First-principles data

Within hybrid DFT (HSE06), the (100) surface plane of tetragonal As2Ga2In3Sb3 in I-4m2 (4.4 Å slab) is found to have a calculated band gap of 1.0 eV.

Within MS0, the point defect F(i)^{0} in monoclinic AgAuO4Sr2 in C2/m (24-atom supercell, elemental reference states) (remark: doubtful: it includes the strain energy of another functional's geometry) is found to have a defect formation energy of -1.2 eV.

Within DFT (r2SCAN), Pb substituting for Ga in GaAl5P4As2 in P3m1 (1 in 4) is found to have a lattice constant a of 3.936 Å, a lattice constant c of 19.28 Å, a mean distance from the doped site to its 4 nearest neighbours of 2.644 Å and a change in volume per atom of 1.360 %.

Si substituting for C (next to 3 Nb and 2 Ta) in TaNbC2 in P-6m2 (1 in 16) was studied in DFT (r2SCAN) (remark: doubtful), where its density of states within about 0.4 eV of the Fermi level equals 0.364 states/eV per atom.

Within DFT (PBEsol), tetragonal AlPt2Ti in P4/mmm (remark: without LO-TO splitting) is found to have a top optical phonon of 343 cm-1.

rhombohedral Ag6Mg8Sn in R-3 was studied in DFT (r2SCAN), where its lattice constant a equals 8.027 Å, its lattice constant c equals 16.92 Å, its density equals 5.068 g/cm³, its mean distance to the nearest neighbour equals 2.793 Å and its shortest distance between two atoms equals 2.777 Å.

Within DFT (r2SCAN), the point defect Bi(Sn) in rhombohedral O6SnSr4 in R-3c (1 of 4 replaced) is found to have a substitution energy of 3.2 eV.

Within DFT (PBEsol), tetragonal Al3IrRh2 in P4/mmm (remark: without LO-TO splitting) is found to have a top optical phonon of 414 cm-1.

Within DFT (PBEsol), the (101) surface plane of tetragonal AgZr4 in I4/m (10.7 Å slab) is found to have a mean distance to the nearest neighbour of 2.897 Å, a distance between the film's outermost nuclei of 9.431 Å and a shortest distance between two atoms of 2.804 Å.

Within r²SCAN+SOC, the point defect Cd(In) in trigonal Hf2InPd3 in P-3m1 (1 of 6 replaced) (remark: doubtful: it includes the strain energy of another functional's geometry) is found to have a substitution energy of 0.4 eV.

Within DFT (r2SCAN), trigonal CoO6PbRu in P312 is found to have a lattice constant a of 5.038 Å, a lattice constant c of 4.914 Å, a density of 7.121 g/cm³, a mean distance to the nearest neighbour of 1.923 Å and a shortest distance between two atoms of 1.857 Å.

A sheet of trigonal AlAsSSi in P3m1 (thickness of 3 layers) was studied in r²SCAN+D3(BJ), where its hole mass (harmonic mean over directions) equals 0.185 m_e.

Within SOGGA, rhombohedral Cl3InK in R-3 is found to have an energy of formation of -1.4 eV/atom.

Within hybrid DFT (HSE06), tetragonal HfMg3Zr12 in P4/mmm is found to have a density of states within about 0.4 eV of the Fermi level of 0.858 states/eV per atom.

Within DFT (PBEsol), a neutral Ga interstitial in Ga3Al5P7As in R3m (48-atom cell) (remark: doubtful) is found to have a net spin moment of the cell of 0.160 μB and a largest spin moment on one atom of 0.005 μB.

The (11-20) surface plane of hexagonal AsSr in P-6m2 (12.0 Å slab) was studied in DFT (r2SCAN), where its electron affinity equals 2.6 eV.

Within PET-OMat-S (machine-learned potential), the point defect Zn(Mg) in tetragonal MgTi in P4/nmm (1 of 18 replaced) is found to have a substitution energy of -0.3 eV.

The (110) surface of V2TaNb2C5 in C2/m (11.6 Å film) was studied in DFT (r2SCAN), where its surface energy equals 3.1 J/m2.

The point defect Pd(Ag) (site 1 of 2) in trigonal AgBa2 in P31m (1 of 9 replaced) was studied in hybrid DFT (HSE06), where its substitution energy equals -1.0 eV.

Within hybrid DFT (HSE06), a (100) film of Al2Mo2Ti (thickness ≈ 10 Å, indices referred to the ordered cell, Co substituted for the outermost Al) is found to have a net moment of 0.4 μB/atom.

tetragonal GeNi in P4/nmm was studied in rVV10, where its density of states within about 0.4 eV of the Fermi level equals 0.346 states/eV per atom.

The (110) surface of cubic BAs in F-43m (16.9 Å film) was studied in DFT-LDA (remark: doubtful: it includes the strain energy of another functional's geometry), where its surface energy equals 1.8 J/m2.

Within DFT (r2SCAN), the point defect As(In)^{0} (site 1 of 3) in monoclinic ordered InAs0.6Sb0.4 in C2/m (supercell size: 30 atoms) is found to have a density of states within about 0.4 eV of the Fermi level of 0.468 states/eV per atom.

Within DFT (r2SCAN), the (11-20) surface plane of rhombohedral AgBPt2 in R3m (6.0 Å slab) is found to have a work function of 5.0 eV.

Within DFT (PBEsol), the point defect Ti(Ge) in tetragonal Ge2Hf3 in P4/mbm (1 of 12 replaced) is found to have a substitution energy of 2.7 eV.

tetragonal CIn2S in P-4m2 was studied in PET-OMAD-S+D3(BJ) (machine-learned potential), where its elastic constant C44 equals 33.80 GPa, its Poisson's ratio (Hill average) equals 0.326, its longitudinal speed of sound in a polycrystal equals 4.808 km/s, its transverse speed of sound in a polycrystal equals 2.444 km/s and its elastic Debye temperature equals 300.3 K.

The point defect Ti(Fe) in ε-FeSi (dopant: Ti, 25%) was studied in DFT (PBEsol), where its calculated gap between filled and empty levels equals 0.000 eV.

The (100) surface plane of monoclinic Au2Ni4Sn7 in C2/m (6.6 Å slab) was studied in WC, where its calculated band gap equals 0.0 eV.

Within MS-PBEl, hexagonal NTi2Zn in P63/mmc is found to have a density of states within about 0.4 eV of the Fermi level of 0.499 states/eV per atom.

Within DFT-LDA, a neutral Sb vacancy (site 3 of 3) in AgSn2Sb3 in Cc (36-atom cell) is found to have a density of states within about 0.4 eV of the Fermi level of 0.244 states/eV per atom.

Within DFT (PBEsol), the (10-10) surface plane of hexagonal NbPdSi in P-62m (3.7 Å slab) is found to have a work function of 4.7 eV.

Within hybrid DFT (HSE06), the point defect Hf(Zr) in rhombohedral Ga3ZnZr2 in R-3m (1 of 8 replaced) is found to have a density of states within about 0.4 eV of the Fermi level of 0.375 states/eV per atom.